With revTPSS, we obtain for PdSeTe in Pca21 a calculated E_gap of 0.0 eV. Calculations on SrCa in Pm-3m with DFT-PBEsol (remark: doubtful) yield a DOS within ~0.4 eV of E_F of 1.355 states/eV per atom. Calculations on a neutral Si-on-Cr antisite in CrSi in P213 (32-atom cell) with DFT (r2SCAN) yield a DOS within ~0.4 eV of E_F of 0.859 states/eV per atom. With DFT-PBE, we obtain for a substitutional vanadium impurity at the W site (site 2 of 2) in W3MoTe8 in P-6m2 (1 in 9) (remark: doubtful: the moment doesn't fit the electron count, so bands are partly filled on this k-mesh) a total spin moment m_s of the cell of 0.613 Bohr magnetons and a maximum local spin moment of 0.581 Bohr magnetons. With PBE+D3(BJ), we obtain for an ultrathin sheet of InSbTe3 in R3m (1 layer) (remark: doubtful) an ionization potential (IP) of 4.8 eV. Calculations on PtNiGe2 in P21/m with SevenNet-0 (machine-learned potential) yield a cell volume per atom of 15 Å³ per atom. Calculations on a substitutional Ge impurity at the Ga site (site 3 of 4) in Ga4Se3S in P3m1 (under -2.4% of biaxial strain in the (0001) plane, 1 in 16) with hybrid DFT (HSE06) yield a calculated largest spacing between adjacent energy levels near the Fermi level of 1.032 eV and a calculated energy gap between occupied and unoccupied states of 0.000 eV. With DFT (LDA), we obtain for a substitutional Br impurity at the Se site (site 1 of 2) in KNaLi2Se2 in P4mm (1 in 8) (remark: doubtful: it includes the strain energy of another functional's geometry) a ΔE_sub of 0.8 eV.